Simulation summary

When Ti4FeZn [P4/mmm] is calculated with MS0, the DOS within ~0.2 eV of EF is 0.604 states/eV per atom.